Relaxed structures from a DFT study of these cases:
- Mo(CO)6 adsorbed on a full inhibitor layer of isopropanol (bound by iPrOH → C3H7O* + ½ H2; 5.0 per nm²) on bare TiN(100)
- the reaction Mo(CO)6 → Mo(CO)5* + CO* at a full inhibitor layer of isopropanol (bound by iPrOH → C3H7O* + ½ H2; 5.0 per nm²) on bare TiN(100)
- the reaction [C3H7O]* + Mo(CO)6 → [C3H7O]Mo(CO)5* + CO at a full inhibitor layer of isopropanol (bound by iPrOH → C3H7O* + ½ H2; 5.0 per nm²) on bare TiN(100)
- Mo(CO)6 adsorbed on a full inhibitor layer of isopropanol (bound by iPrOH → C3H7O* + ½ H2; 5.0 per nm²), less one molecule per cell, on bare TiN(100)
- the reaction [C3H7O]* + Mo(CO)6 → [C3H7O]Mo(CO)5* + CO at a full inhibitor layer of isopropanol (bound by iPrOH → C3H7O* + ½ H2; 5.0 per nm²), less one molecule per cell, on bare TiN(100)
- the reaction Mo(CO)6 → Mo(CO)5* + CO* at a full inhibitor layer of isopropanol (bound by iPrOH → C3H7O* + ½ H2; 5.0 per nm²), less one molecule per cell, on bare TiN(100)

They can include metastable forms and reference structures, such as a clean host or a free molecule. Learned potentials proposed many of the starting structures, and made any amorphous part.

A slab (C30H56MoN80O14Ti80), relaxed in r2SCAN+rVV10 with the first 80 atoms held:
261
Lattice="13.3585 0 0 0 13.3585 0 0 0 30" pbc="T T F"
N 0 0 6
N 6.679 0 6
Ti 4.676 0.668 6
Ti 11.355 0.668 6
N 2.672 1.336 6
N 9.351 1.336 6
Ti 0.668 2.004 6
Ti 7.347 2.004 6
N 5.343 2.672 6
N 12.023 2.672 6
Ti 3.34 3.34 6
Ti 10.019 3.34 6
N 1.336 4.008 6
N 8.015 4.008 6
Ti 6.011 4.676 6
Ti 12.691 4.676 6
N 4.008 5.343 6
N 10.687 5.343 6
Ti 2.004 6.011 6
Ti 8.683 6.011 6
N 0 6.679 6
N 6.679 6.679 6
Ti 4.676 7.347 6
Ti 11.355 7.347 6
N 2.672 8.015 6
N 9.351 8.015 6
Ti 0.668 8.683 6
Ti 7.347 8.683 6
N 5.343 9.351 6
N 12.023 9.351 6
Ti 3.34 10.019 6
Ti 10.019 10.019 6
N 1.336 10.687 6
N 8.015 10.687 6
Ti 6.011 11.355 6
Ti 12.691 11.355 6
N 4.008 12.023 6
N 10.687 12.023 6
Ti 2.004 12.691 6
Ti 8.683 12.691 6
Ti 0 0 8.112
Ti 6.679 0 8.112
N 4.676 0.668 8.112
N 11.355 0.668 8.112
Ti 2.672 1.336 8.112
Ti 9.351 1.336 8.112
N 0.668 2.004 8.112
N 7.347 2.004 8.112
Ti 5.343 2.672 8.112
Ti 12.023 2.672 8.112
N 3.34 3.34 8.112
N 10.019 3.34 8.112
Ti 1.336 4.008 8.112
Ti 8.015 4.008 8.112
N 6.011 4.676 8.112
N 12.691 4.676 8.112
Ti 4.008 5.343 8.112
Ti 10.687 5.343 8.112
N 2.004 6.011 8.112
N 8.683 6.011 8.112
Ti 0 6.679 8.112
Ti 6.679 6.679 8.112
N 4.676 7.347 8.112
N 11.355 7.347 8.112
Ti 2.672 8.015 8.112
Ti 9.351 8.015 8.112
N 0.668 8.683 8.112
N 7.347 8.683 8.112
Ti 5.343 9.351 8.112
Ti 12.023 9.351 8.112
N 3.34 10.019 8.112
N 10.019 10.019 8.112
Ti 1.336 10.687 8.112
Ti 8.015 10.687 8.112
N 6.011 11.355 8.112
N 12.691 11.355 8.112
Ti 4.008 12.023 8.112
Ti 10.687 12.023 8.112
N 2.004 12.691 8.112
N 8.683 12.691 8.112
Ti 4.689 0.712 10.207
Ti 11.352 0.665 10.229
N 2.672 1.331 10.234
Ti 0.683 2.026 10.224
Ti 7.353 2.018 10.232
N 12.027 2.673 10.233
Ti 3.343 3.344 10.222
Ti 10.014 3.34 10.232
N 8.019 4.014 10.228
Ti 6.018 4.675 10.236
Ti 12.691 4.683 10.225
N 4.014 5.354 10.235
Ti 2.007 6.02 10.235
Ti 8.691 6.012 10.238
N 0.004 6.684 10.23
Ti 11.357 7.34 10.235
Ti 4.687 7.375 10.235
N 9.346 8.015 10.23
Ti 7.316 8.655 10.213
Ti 3.335 9.974 10.227
Ti 10.048 10.003 10.224
N 8.02 10.686 10.236
Ti 5.992 11.321 10.209
Ti 12.69 11.336 10.246
N 3.999 12.022 10.243
N 10.687 12.021 10.231
Ti 8.694 12.733 10.212
N 6.676 13.356 10.226
N 13.355 -0.001 10.253
N 9.353 1.345 10.264
N 5.349 2.682 10.262
N 1.342 4.015 10.263
N 10.688 5.342 10.265
N 6.679 6.673 10.268
N 2.666 8.01 10.273
Ti 0.656 8.699 10.251
N 12.023 9.346 10.272
N 5.339 9.35 10.271
N 1.339 10.685 10.253
Ti 1.981 12.675 10.254
Ti 6.681 0.016 12.198
Ti 2.68 1.341 12.22
Ti 12.027 2.671 12.213
Ti 8.019 4.014 12.238
Ti 4.023 5.325 12.222
Ti 13.354 6.688 12.236
Ti 9.363 8.002 12.234
Ti 7.994 10.693 12.195
Ti 3.999 12.022 12.215
Ti 10.684 12.027 12.226
Ti 0.017 0.006 12.307
N 4.674 0.66 12.315
N 11.357 0.672 12.326
N 0.674 2.01 12.332
N 7.349 1.999 12.322
N 3.36 3.336 12.318
N 10.031 3.33 12.319
N 6.015 4.668 12.318
N 12.695 4.672 12.31
N 2.014 6.006 12.296
N 8.682 6.016 12.325
N 4.673 7.347 12.313
N 11.35 7.33 12.324
N 0.642 8.68 12.328
N 7.363 8.696 12.3
N 3.333 10.02 12.328
N 9.998 10.033 12.321
Ti 1.312 10.68 12.312
N 6.014 11.381 12.321
N 12.667 11.351 12.349
N 8.667 12.687 12.327
N 2.026 12.702 12.382
Ti 9.369 1.319 12.582
Ti 5.35 2.657 12.586
Ti 1.345 4.005 12.565
Ti 10.702 5.327 12.582
Ti 6.681 6.698 12.576
Ti 2.676 8.005 12.598
Ti 5.346 9.371 12.57
Ti 11.985 9.36 12.609
H 0.332 6.109 14.345
H 9.037 8.771 14.323
O 9.382 1.253 14.415
O 5.428 2.566 14.413
H 8.39 3.472 14.375
O 1.392 4.042 14.362
O 10.642 5.221 14.408
O 6.58 6.696 14.392
O 2.54 7.866 14.404
O 11.796 9.288 14.433
O 5.43 9.455 14.363
O 13.348 0.031 14.516
H 4.018 5.546 14.503
H 9.512 11.916 14.5
O 1.263 10.682 14.574
H 5.809 13.232 14.601
H 10.022 7.284 14.693
H 8.081 5.193 14.883
H 13.296 7.798 14.903
H 6.975 11.521 14.967
H 1.999 1.546 15.15
C 8.552 4.244 15.14
H 5.366 4.526 15.055
C 0.454 6.867 15.13
C 9.674 8.255 15.053
H 7.132 1.844 15.235
H 11.033 12.587 15.161
H 12.906 2.366 15.279
C 4.772 5.4 15.292
C 9.963 12.457 15.336
H 10.515 3.436 15.375
C 10.037 4.423 15.404
H 2.407 6.112 15.423
C 5.637 6.634 15.44
C 1.927 7.093 15.412
H 4.998 7.517 15.357
H 7.793 10.022 15.446
H 4.252 11.574 15.422
C 5.528 0.442 15.493
C 9.272 0.43 15.544
H 4.437 0.464 15.528
C 6.059 1.858 15.456
H 3.296 2.71 15.47
C 10.853 9.125 15.472
C 5.657 9.945 15.647
C 0.157 13.112 15.638
H 8.205 0.22 15.717
C 1.32 3.527 15.656
H 10.48 10.121 15.721
C 6.977 10.703 15.689
C 1.054 10.989 15.673
C 2.305 2.383 15.787
H 12.607 4.028 15.792
H 9.016 8.059 15.902
C 13.238 3.157 15.957
H 8.056 3.845 16.025
H 13.332 6.407 15.995
H 3.572 10.08 16.072
C 4.443 10.734 16.094
H 4.198 5.205 16.202
H 9.829 11.843 16.224
H 5.753 9.089 16.328
H 1.626 4.327 16.353
H 5.892 13.259 16.366
H 10.884 1.361 16.64
H 11.672 7.471 16.594
C 11.495 8.535 16.721
H 7.168 11.12 16.681
C 9.821 1.14 16.773
H 2.354 2.03 16.818
C 5.846 2.517 16.816
H 6.159 3.558 16.818
C 10.252 5.045 16.777
C 6.361 6.638 16.781
H 7.054 7.479 16.841
C 2.146 7.755 16.764
H 1.641 8.722 16.803
H 9.292 2.077 16.947
H 6.935 5.72 16.921
H 9.688 5.975 16.87
H 3.211 7.914 16.944
H 12.445 9.024 16.942
H 13.114 2.813 16.986
H 11.306 5.263 16.951
H 4.798 2.473 17.114
H 4.579 11.119 17.106
Mo 0.615 12.125 17.359
H 6.433 1.981 17.566
H 9.913 4.36 17.558
H 5.644 6.723 17.601
H 1.749 7.13 17.567
H 10.827 8.671 17.575
C 2.498 12.866 17.628
H 9.706 0.51 17.659
C 12.067 11.528 17.802
O 3.49 13.312 17.988
O 11.045 11.277 18.255
C 0.144 0.269 18.646
C 1.172 10.734 18.761
O 13.236 1.157 19.32
O 1.487 9.93 19.511

A slab (C24H56N80O8Ti80), relaxed in r2SCAN+rVV10 with the first 80 atoms held:
248
Lattice="13.3585 0 0 0 13.3585 0 0 0 25" pbc="T T F"
N 0 0 6
N 6.679 0 6
Ti 4.676 0.668 6
Ti 11.355 0.668 6
N 2.672 1.336 6
N 9.351 1.336 6
Ti 0.668 2.004 6
Ti 7.347 2.004 6
N 5.343 2.672 6
N 12.023 2.672 6
Ti 3.34 3.34 6
Ti 10.019 3.34 6
N 1.336 4.008 6
N 8.015 4.008 6
Ti 6.011 4.676 6
Ti 12.691 4.676 6
N 4.008 5.343 6
N 10.687 5.343 6
Ti 2.004 6.011 6
Ti 8.683 6.011 6
N 0 6.679 6
N 6.679 6.679 6
Ti 4.676 7.347 6
Ti 11.355 7.347 6
N 2.672 8.015 6
N 9.351 8.015 6
Ti 0.668 8.683 6
Ti 7.347 8.683 6
N 5.343 9.351 6
N 12.023 9.351 6
Ti 3.34 10.019 6
Ti 10.019 10.019 6
N 1.336 10.687 6
N 8.015 10.687 6
Ti 6.011 11.355 6
Ti 12.691 11.355 6
N 4.008 12.023 6
N 10.687 12.023 6
Ti 2.004 12.691 6
Ti 8.683 12.691 6
Ti 0 0 8.112
Ti 6.679 0 8.112
N 4.676 0.668 8.112
N 11.355 0.668 8.112
Ti 2.672 1.336 8.112
Ti 9.351 1.336 8.112
N 0.668 2.004 8.112
N 7.347 2.004 8.112
Ti 5.343 2.672 8.112
Ti 12.023 2.672 8.112
N 3.34 3.34 8.112
N 10.019 3.34 8.112
Ti 1.336 4.008 8.112
Ti 8.015 4.008 8.112
N 6.011 4.676 8.112
N 12.691 4.676 8.112
Ti 4.008 5.343 8.112
Ti 10.687 5.343 8.112
N 2.004 6.011 8.112
N 8.683 6.011 8.112
Ti 0 6.679 8.112
Ti 6.679 6.679 8.112
N 4.676 7.347 8.112
N 11.355 7.347 8.112
Ti 2.672 8.015 8.112
Ti 9.351 8.015 8.112
N 0.668 8.683 8.112
N 7.347 8.683 8.112
Ti 5.343 9.351 8.112
Ti 12.023 9.351 8.112
N 3.34 10.019 8.112
N 10.019 10.019 8.112
Ti 1.336 10.687 8.112
Ti 8.015 10.687 8.112
N 6.011 11.355 8.112
N 12.691 11.355 8.112
Ti 4.008 12.023 8.112
Ti 10.687 12.023 8.112
N 2.004 12.691 8.112
N 8.683 12.691 8.112
N 13.356 0.002 10.238
Ti 4.689 0.707 10.217
Ti 11.33 0.676 10.213
N 2.676 1.335 10.23
Ti 0.691 2.04 10.214
Ti 7.359 2.012 10.234
N 12.028 2.675 10.231
Ti 3.345 3.336 10.234
Ti 10.018 3.344 10.235
N 8.018 4.014 10.234
Ti 6.012 4.679 10.239
Ti 12.69 4.687 10.229
N 4.011 5.349 10.24
Ti 2.008 6.01 10.244
Ti 8.692 6.014 10.24
N 0.003 6.68 10.238
Ti 11.355 7.342 10.239
Ti 4.682 7.368 10.239
N 9.344 8.016 10.233
Ti 0.655 8.68 10.237
Ti 7.314 8.652 10.217
Ti 3.349 9.971 10.212
Ti 10.043 10.003 10.222
N 1.338 10.682 10.236
N 8.018 10.687 10.243
Ti 5.99 11.333 10.216
Ti 12.672 11.327 10.211
N 4.005 12.022 10.236
N 10.683 12.022 10.222
Ti 2.013 12.689 10.235
Ti 8.696 12.731 10.218
N 6.679 13.356 10.232
N 9.351 1.347 10.268
N 5.352 2.678 10.267
N 1.342 4.016 10.269
N 10.688 5.344 10.27
N 6.678 6.672 10.271
N 2.665 8.008 10.274
N 12.021 9.344 10.271
N 5.343 9.35 10.271
Ti 6.689 0.013 12.213
Ti 2.677 1.333 12.233
Ti 12.028 2.67 12.211
Ti 8.025 4.015 12.231
Ti 4.009 5.327 12.241
Ti 0.002 6.682 12.245
Ti 9.356 8.004 12.236
Ti 1.312 10.69 12.214
Ti 8.003 10.697 12.204
Ti 3.996 12.019 12.225
Ti 10.688 12.036 12.21
Ti 0.015 13.353 12.206
N 4.676 0.652 12.332
N 11.375 0.669 12.322
N 0.663 1.99 12.329
N 7.361 2.002 12.334
N 3.363 3.331 12.321
N 10.031 3.336 12.336
N 6.016 4.665 12.311
N 12.703 4.67 12.321
N 2.004 6.003 12.324
N 8.679 6.015 12.342
N 11.352 7.338 12.329
N 4.661 7.351 12.313
N 0.641 8.697 12.327
N 7.358 8.693 12.314
N 3.32 10.028 12.305
N 9.998 10.034 12.32
N 6.021 11.382 12.32
N 12.689 11.369 12.346
N 1.998 12.685 12.391
N 8.682 12.684 12.36
Ti 5.348 9.368 12.536
Ti 9.375 1.32 12.598
Ti 5.357 2.657 12.572
Ti 1.341 3.987 12.573
Ti 10.709 5.337 12.593
Ti 6.668 6.682 12.592
Ti 2.665 8.031 12.595
Ti 11.985 9.371 12.582
O 5.355 9.488 14.346
O 9.458 1.226 14.438
O 5.437 2.59 14.405
O 1.42 3.882 14.391
O 10.72 5.278 14.415
H 3.669 5.799 14.438
O 6.465 6.644 14.397
O 2.518 8.031 14.404
H 8.914 8.588 14.367
O 11.744 9.379 14.411
H 1.783 1.129 14.604
H 8.409 3.78 14.576
H 11.063 12.291 14.574
H 6.336 0.064 14.693
H 0.799 6.004 14.717
H 13.165 7.529 14.706
H 4.465 12.001 14.651
H 3.281 2.087 14.908
H 4.961 4.608 14.865
H 10.167 7.373 14.864
H 3.154 10.802 14.878
H 12.905 2.164 15.096
C 9.67 8.311 15.119
H 8.259 5.434 15.238
C 4.453 5.523 15.162
H 4.871 7.608 15.193
H 10.17 10.391 15.226
C 2.295 1.814 15.294
H 7.258 2.274 15.252
C 0.537 6.919 15.251
C 10.69 9.426 15.343
C 4.05 11.235 15.319
H 11.766 0.326 15.404
H 10.619 3.514 15.426
C 8.698 4.449 15.397
C 5.424 6.683 15.357
H 8.81 12.914 15.41
C 10.954 12.956 15.439
C 9.61 0.312 15.491
C 6.202 2.085 15.47
C 1.447 3.061 15.525
C 10.208 4.531 15.492
C 5.083 10.139 15.543
H 6.873 11.334 15.451
C 6.014 0.592 15.599
C 1.784 7.737 15.567
H 0.812 9.657 15.662
H 4.965 0.357 15.769
C 0.02 2.713 15.917
H 9.075 8.136 16.02
H 12.805 3.621 16.093
H 3.897 5.309 16.078
C 6.393 10.635 16.14
H 2.438 1.264 16.228
H 0.047 6.61 16.178
H 2.438 7.133 16.216
H 4.643 9.404 16.239
H 1.91 3.641 16.34
H 8.278 4.009 16.304
C 1.436 9.024 16.299
H 7.068 9.791 16.291
H 3.778 11.736 16.252
H 11.084 12.327 16.323
H 6.604 0.196 16.428
H 2.337 9.569 16.578
H 5.968 3.844 16.716
C 6.04 6.72 16.749
C 9.474 1.038 16.824
H 13.347 2.089 16.814
C 5.808 2.77 16.772
C 10.628 5.162 16.814
H 11.704 5.335 16.836
H 6.716 7.573 16.83
C 11.264 9.351 16.75
H 8.554 1.62 16.856
H 11.732 8.377 16.911
H 12.022 10.121 16.898
H 10.315 1.723 16.963
H 4.751 2.592 16.983
H 6.613 5.816 16.961
H 10.125 6.12 16.959
H 6.236 11.138 17.097
H 0.875 8.801 17.208
H 5.259 6.823 17.507
H 10.474 9.483 17.494
H 6.396 2.376 17.605
H 10.363 4.505 17.646
H 9.466 0.327 17.652

A slab (C30H56MoN80O14Ti80), relaxed in r2SCAN+rVV10 with the first 80 atoms held:
261
Lattice="13.3585 0 0 0 13.3585 0 0 0 30" pbc="T T F"
N 0 0 6
N 6.679 0 6
Ti 4.676 0.668 6
Ti 11.355 0.668 6
N 2.672 1.336 6
N 9.351 1.336 6
Ti 0.668 2.004 6
Ti 7.347 2.004 6
N 5.343 2.672 6
N 12.023 2.672 6
Ti 3.34 3.34 6
Ti 10.019 3.34 6
N 1.336 4.008 6
N 8.015 4.008 6
Ti 6.011 4.676 6
Ti 12.691 4.676 6
N 4.008 5.343 6
N 10.687 5.343 6
Ti 2.004 6.011 6
Ti 8.683 6.011 6
N 0 6.679 6
N 6.679 6.679 6
Ti 4.676 7.347 6
Ti 11.355 7.347 6
N 2.672 8.015 6
N 9.351 8.015 6
Ti 0.668 8.683 6
Ti 7.347 8.683 6
N 5.343 9.351 6
N 12.023 9.351 6
Ti 3.34 10.019 6
Ti 10.019 10.019 6
N 1.336 10.687 6
N 8.015 10.687 6
Ti 6.011 11.355 6
Ti 12.691 11.355 6
N 4.008 12.023 6
N 10.687 12.023 6
Ti 2.004 12.691 6
Ti 8.683 12.691 6
Ti 0 0 8.112
Ti 6.679 0 8.112
N 4.676 0.668 8.112
N 11.355 0.668 8.112
Ti 2.672 1.336 8.112
Ti 9.351 1.336 8.112
N 0.668 2.004 8.112
N 7.347 2.004 8.112
Ti 5.343 2.672 8.112
Ti 12.023 2.672 8.112
N 3.34 3.34 8.112
N 10.019 3.34 8.112
Ti 1.336 4.008 8.112
Ti 8.015 4.008 8.112
N 6.011 4.676 8.112
N 12.691 4.676 8.112
Ti 4.008 5.343 8.112
Ti 10.687 5.343 8.112
N 2.004 6.011 8.112
N 8.683 6.011 8.112
Ti 0 6.679 8.112
Ti 6.679 6.679 8.112
N 4.676 7.347 8.112
N 11.355 7.347 8.112
Ti 2.672 8.015 8.112
Ti 9.351 8.015 8.112
N 0.668 8.683 8.112
N 7.347 8.683 8.112
Ti 5.343 9.351 8.112
Ti 12.023 9.351 8.112
N 3.34 10.019 8.112
N 10.019 10.019 8.112
Ti 1.336 10.687 8.112
Ti 8.015 10.687 8.112
N 6.011 11.355 8.112
N 12.691 11.355 8.112
Ti 4.008 12.023 8.112
Ti 10.687 12.023 8.112
N 2.004 12.691 8.112
N 8.683 12.691 8.112
N 6.672 0.003 10.231
N 13.353 -0.001 10.244
Ti 4.665 0.718 10.225
Ti 11.327 0.685 10.214
Ti 0.697 2.035 10.217
Ti 7.351 2.025 10.232
N 12.03 2.669 10.246
Ti 10.023 3.344 10.24
N 8.017 4.017 10.235
Ti 12.688 4.667 10.231
Ti 2.016 6.003 10.247
Ti 8.688 6.01 10.239
N 0.005 6.673 10.236
Ti 11.355 7.342 10.229
Ti 4.684 7.375 10.243
N 9.343 8.015 10.228
Ti 0.668 8.682 10.229
Ti 7.315 8.662 10.22
Ti 3.343 9.99 10.227
Ti 10.036 10.007 10.225
N 1.337 10.683 10.221
N 8.012 10.69 10.227
Ti 5.974 11.335 10.214
Ti 12.674 11.318 10.212
N 10.684 12.024 10.222
Ti 2.022 12.7 10.227
Ti 8.696 12.724 10.212
N 2.671 1.333 10.262
N 9.346 1.349 10.262
N 5.346 2.684 10.264
Ti 3.341 3.323 10.254
N 1.344 4.013 10.272
Ti 6.008 4.677 10.251
N 4.013 5.347 10.251
N 10.69 5.342 10.264
N 6.677 6.675 10.27
N 2.671 8.008 10.268
N 12.021 9.34 10.261
N 5.341 9.354 10.273
N 4.003 12.029 10.256
Ti 6.687 0.023 12.198
Ti 8.019 4.023 12.242
Ti 4.021 5.328 12.247
Ti 0.005 6.685 12.226
Ti 9.366 8.003 12.226
Ti 7.99 10.705 12.208
Ti 10.677 12.03 12.219
N 1.939 12.659 12.248
Ti 13.349 13.342 12.218
N 4.7 0.681 12.287
N 11.36 0.655 12.308
N 0.673 1.989 12.309
N 7.349 2.007 12.322
Ti 12.033 2.653 12.27
N 10.03 3.337 12.322
N 6.016 4.67 12.337
N 12.696 4.674 12.31
N 2.009 6.011 12.328
N 8.685 6.019 12.327
N 11.354 7.331 12.318
N 4.678 7.355 12.326
N 0.646 8.672 12.31
N 7.364 8.698 12.302
N 3.337 10.027 12.317
N 9.998 10.03 12.316
Ti 1.303 10.668 12.251
N 6.011 11.398 12.307
N 12.669 11.358 12.309
Ti 4.019 12.019 12.337
N 8.669 12.694 12.326
Ti 2.65 1.319 12.401
N 3.359 3.335 12.372
Ti 9.363 1.332 12.576
Ti 1.324 4.005 12.617
Ti 10.717 5.329 12.598
Ti 6.686 6.712 12.593
Ti 2.684 8.03 12.613
Ti 5.351 9.388 12.576
Ti 11.99 9.355 12.578
Ti 5.356 2.643 12.665
H 8.279 10.363 14.347
C 2.8 0.106 14.376
O 9.395 1.298 14.395
H 8.514 3.515 14.437
O 1.29 4.016 14.393
O 10.702 5.249 14.409
O 6.631 6.75 14.412
O 2.619 8.06 14.397
H 9.065 8.423 14.377
O 11.787 9.332 14.384
O 5.55 9.58 14.374
O 1.121 10.691 14.437
O 3.577 12.511 14.36
O 5.5 2.526 14.471
H 9.921 12.011 14.469
H 3.957 5.865 14.551
O 12.412 2.063 14.651
H 7.116 11.701 14.698
H 0.592 6.444 14.822
H 5.846 13.274 14.831
H 8.169 5.225 14.947
H 5.255 4.696 14.988
H 10.296 7.238 14.952
C 0.901 11.706 14.977
H 11.343 12.966 14.999
H 0.038 8.121 15.113
C 7.552 10.775 15.062
C 13.114 1.278 15.15
C 8.654 4.284 15.209
C 9.796 8.181 15.165
H 7.279 1.957 15.251
C 4.732 5.6 15.289
H 10.26 10.248 15.329
C 10.341 12.636 15.266
H 3.626 3.449 15.424
H 5.144 7.682 15.44
C 10.794 9.302 15.386
C 6.486 9.751 15.407
C 9.419 0.452 15.517
C 6.224 1.935 15.541
H 10.65 3.541 15.498
C 10.132 4.505 15.469
C 5.701 6.741 15.477
C 0.647 7.306 15.499
H 6.998 8.795 15.544
H 8.402 0.063 15.662
C 1.659 4.25 15.729
C 2.08 7.773 15.663
C 5.79 0.502 15.752
H 2.034 5.274 15.775
H 8.152 11.006 15.945
H 2.469 2.285 16.002
H 4.754 0.467 16.087
C 2.786 3.319 16.095
H 8.171 3.884 16.099
H 2.693 6.965 16.082
H 9.174 8.047 16.052
Mo 0.952 13.312 16.129
H 12.984 4.737 16.177
H 4.199 5.395 16.216
H 10.425 12.015 16.157
H 3.063 9.559 16.351
H 6.413 0.026 16.513
H 0.236 6.987 16.459
H 5.222 11.072 16.537
C 0.437 4.171 16.63
C 2.194 8.96 16.615
H 1.311 9.595 16.573
H 10.837 1.58 16.709
H 6.162 3.766 16.725
C 5.773 10.144 16.688
C 9.812 1.213 16.776
C 6.036 2.694 16.848
H 0.095 3.149 16.773
C 10.32 5.213 16.808
C 6.416 6.624 16.82
C 11.428 9.204 16.766
H 9.146 2.062 16.931
H 11.323 5.626 16.901
H 6.941 5.674 16.909
H 9.601 6.024 16.929
H 12.259 9.903 16.852
H 7.144 7.423 16.958
H 11.795 8.196 16.96
H 5.067 9.373 16.992
H 3.109 3.498 17.123
C 2.42 12.343 17.162
H 5.044 2.509 17.259
C 12.882 12.68 17.326
H 10.693 9.454 17.534
H 6.489 10.288 17.501
H 9.744 0.555 17.644
H 6.771 2.341 17.576
H 10.167 4.5 17.622
H 0.665 4.591 17.612
H 5.688 6.692 17.631
H 2.308 8.61 17.643
C 1.363 1.234 17.69
O 3.264 11.892 17.793
O 12.076 12.279 18.051
O 1.589 1.778 18.674
